Computed values

r2SCAN+rVV10 run on non-crystalline Al2O3 with 7.2 surface OH groups per square nanometer, inhibitor layer of (3-aminopropyl)triethoxysilane (bound by APTES + OH* → SiC9H22NO3* + H2O), A = 1.11 nm², θ = 0.9 molecules nm⁻² (remark: another form of the layer is likelier; one patch of a glass that a learned potential made; some protons have moved; the slab has a lower form) finished: HOMO level of the slab relative to vacuum = -5.80 eV, conduction band minimum of the slab relative to vacuum = -1.31 eV
ωB97M-V//ωB97X-D3(BJ) run on the gas-phase ion-pair formation e⁻ + Te(OMe)2 → Te(OMe)⁻ + OCH3⁺ (rearranged) + e⁻ (remark: not checked against measurements) finished: minimum energy thermochemically required for the reaction at 0 K = 7.60 eV
harmonic transition-state theory on RPBE//rev-vdW-DF2 run on reaction Ir(EtCp)(cod)* → Ir(EtCp)* + cod* on Ir(111) precovered with 5.0 O per nm², 1.61 nm² cell, cod: 1,5-cyclooctadiene (remark: the barrier may be too high, as the path starts above the reactants' lowest state; any barrier to entering the layer is left out; DFT didn't follow the whole path; may be too fast, as any rise to the separated fragments isn't counted) finished: log10 of the probability of reaction per impinging gas molecule at 300 °C, provided the layer does not block it = -28.3
PBEsol on r2SCAN geometries run on amorphous Al2O3 sandwiched between W(110) electrodes with 6.2 additional O atoms/nm², mean line of the regular O atoms 3 to 5.5 Å from the metal in the amorphous Al2O3 in a stack (remark: one small model of the interface; the stack has a lower, rebuilt form) finished: 1σ site-to-site variation in initial-state ΔBE(O 1s) = 0.33 eV
rev-vdW-DF2 run on reaction Ti(CH3C(CH2)CH3)CpCl2* → TiCpCl2* + CH3C(CH2)CH3* on Al-terminated Al3Ti(110) (remark: this method missed its lab check; the barrier may be far too high, as the path may not begin at the reactant's lowest pose) finished: activation energy from the adsorbed reactant = 0.50 eV
r²SCAN run on β-gallium(III) oxide (C2/m), v_Ga, Ga site, CN = 4 (O), d_avg = 1.84 Å, M = 1 μB (q = -2), 0 μB (q = -3), metastable at q = -2 (remark: one charge is never the lowest (negative U); such values missed their lab check) finished: luminescence band width at 0 K for capture of an electron by the defect with charge -2 = 0.56 eV
PBE0-D3(BJ)//ωB97X-D3(BJ) run on gas-phase dissociation VO(OiPr)2 → VO(OiPr) + OiPr (remark: not checked against measurements) finished: dissociation energy at 0 K = 4.24 eV
HSE run on alpha-quartz silicon dioxide, Al_Si–C_Si, charge 0, spin 1/2, about C1 symmetry, nucleus: C with 3 O at 1.24 to 1.30 Å, part of the defect, 2.52 Å from the atom with the most spin finished: A_iso(¹³C) = -0.08 MHz, b(¹³C) (where A∥ = a + 2b) = 0.97 MHz, ∫(ρ↑ − ρ↓) dV over the atom's Voronoi cell = -0.002 electrons
r²SCAN run on silicon, Mo_Si, most favourable atomic arrangement for each defect charge finished: defect relaxation volume for q = 0 = 5.9 Å^3, rate of change of formation energy with (001) in-plane biaxial tensile strain at charge 0 = -46 meV/%, dE_f/dε (uniaxial stress ∥ [110], tensile ε > 0, q = 0) = -21 meV/%
LAK on r2SCAN geometries run on amorphous In2O3, O atom (bonded to 4 In at 2.10 to 2.38 Å), defect-free, quenched sample 4 (remark: such values missed their lab check; a learned potential made the glass) finished: NQCC C_Q for ¹⁷O = -1.32 MHz
optB88-vdW//rev-vdW-DF2 run on reaction 7/3 IrAl(s) + IrCl(CO)3(g) → Al2O3(s) + 10/3 Ir(s) + 3 C(s) + 1/6 [AlCl3]2(g) (remark: this method missed its lab check, putting depositions too far uphill) finished: reaction energy (electronic) = -9.43 eV, Gibbs free energy of reaction at 200 °C and 1 bar partial pressure of each gas = -7.97 eV, Gibbs free energy of reaction at 300 °C and 1 bar partial pressure of each gas = -7.68 eV, Gibbs free energy of reaction at 400 °C and 1 bar partial pressure of each gas = -7.39 eV
scalar-relativistic r2SCAN run on single gas-phase pair of neutral Ga and Tl atoms, lowest-lying state found, taken as positive with the positive pole at Tl finished: dipole at 0.35 Å internuclear separation = -0.96 D, dipole at 0.4 Å internuclear separation = -2.83 D, dipole at 0.45 Å internuclear separation = -4.52 D, dipole at 0.5 Å internuclear separation = -4.58 D, dipole at 0.6 Å internuclear separation = -3.31 D, dipole at 0.7 Å internuclear separation = -2.51 D
scalar-relativistic CCSD(T) run on single gas-phase pair of neutral Se and Ir atoms, lowest state found, head-on (180° c.m. scattering), c.m. energies (remark: not checked against measurements) finished: distance of closest approach at 300 eV = 0.922 Å, distance of closest approach at 1000 eV = 0.682 Å, distance of closest approach at 3000 eV = 0.505 Å
r2SCAN ΔSCF on r2SCAN+rVV10 geometries run on clean RuAl(110) surface, surface Ru atom (bonded to 6 Al and 4 Ru, and to Br of the adsorbate; 0.1 Å above the adsorbate-free surface's top heavy atom; one of 2 alike) beside adsorbed atomic Br, adsorbed at an areal density of 1.00/nm² (remark: its lab check passed, but had no case like this; its calibration, in a metal, may not carry over) finished: binding energy of the Ru 3d5/2 photoemission line (zero at the Fermi level, calibrated using one measured line) = 278.74 eV
LAK on r2SCAN geometries run on amorphous gallium-zinc oxide (2:1 Ga:Zn), Ga atom (bonded to 5 O; 3.91 Å from the defect) at interstitial H (charge +1; as a hydroxyl; nearest metals Zn at 2.2 Å, Zn at 2.4 Å, Zn at 2.5 Å, Ga at 2.7 Å and Zn at 2.9 Å) (remark: such values missed their lab check; a learned potential made the glass) finished: ⁷¹Ga quadrupolar coupling constant C_Q = 10.1 MHz
rev-vdW-DF2 run on the reaction Ti(CH3CH(CH3)O)* + H* → Ti* + CH3CH(CH3)OH* on Al-terminated γ-TiAl(110) (remark: this method missed its lab check; the saddle is only one stage's, and another may be higher; DFT didn't follow the whole path) finished: energy barrier measured from the isolated adsorbed reactants = 2.24 eV
HSE run on beta-silicon nitride (P63/m), v_N, 0 charge state, spin-1/2, at the N site with 3 Si neighbors at an average distance of 1.73 Å, near-Cs symmetry finished: total spin population on the N atoms = 0.30 electrons, total spin population on the Si atoms = 0.70 electrons
r2SCAN+rVV10//rev-vdW-DF2 run on the reaction CH3OH* → CH2OH* + H* on Si-terminated PtSi(011) (axes b < a < c) (remark: not checked against measurements) finished: reaction energy with each species adsorbed separately = -0.59 eV
DD-PBE0 on HSE06 geometries run on gallium(III) arsenide, H_i, charge 0, spin 1/2, about C3v symmetry, nucleus: As with 4 Ga at 2.44 to 2.45 Å, 8.54 Å from the atom with the most spin, mean of 3 alike (remark: this charge is never the stable one) finished: arsenic-75 quadrupolar coupling constant CQ = -7.46 MHz, ∫(ρ↑ − ρ↓) dV over the atom's Voronoi cell = 0.011 electrons
r2SCAN-D4//PBE0-D3(BJ) run on gas-phase reaction V(OiPr)4 + H2O → V(OH)(OiPr)3 + iPrOH (remark: not checked against measurements; the saddle lies below the separated products; the barrier from the reactants' complex may be much higher) finished: ΔH^‡ at 298 K for one step, referenced to isolated reactants = 5.2 kJ mol⁻¹
PBE0-D3(BJ)//ωB97X-D3(BJ) run on reaction CoCl2(NH2)(g) + e⁻ → CoCl2(g) + NH2⁻(g) (remark: not checked against measurements) finished: minimum energy thermochemically required for the reaction at 0 K = 0.95 eV
RPBE-D3//r2SCAN+rVV10 run on SiMe3F adsorbed on hydroxylated monoclinic ZrO2(-111), with 4.5 bridging OH per nm², coverage 0.75 per nm², reacted: split into SiC3H9 (on O) and F (on Zr), 1 Si-F bond opened (remark: not checked against measurements; other products may be lower) finished: adsorption energy with surface reaction, referenced to the gas-phase molecule (exothermic negative) = -1.19 eV
RPBE run on isolated Mo adatom on Zn(0001) (remark: the same calculation in r2SCAN+rVV10 missed its lab check on metal adatoms; functionals disagree on its spin) finished: adsorption energy relative to the free atom (negative = bound) = -2.132 eV
LAK on r2SCAN geometries run on amorphous In-Ga-Zn oxide (In:Ga:Zn = 1:3:2), In atom (with a share of the trapped electrons; neighbours O at 2.08, 2.15, 2.24 and 2.64 Å; nearest metal Ga at 2.57 Å; 3.81 Å from the defect) at interstitial H (charge -1; as a hydroxyl; nearest metals Zn at 2.4 Å, Zn at 2.5 Å, Zn at 2.8 Å, In at 2.9 Å and Ga at 2.9 Å) (remark: such values missed their lab check, which had only other elements; a learned potential made the glass; metals trap two of the electrons, and in HSE06 such forms are almost never as stable as charge +1) finished: QCC C_Q for In-115 = -474 MHz, electric field gradient asymmetry parameter = 0.30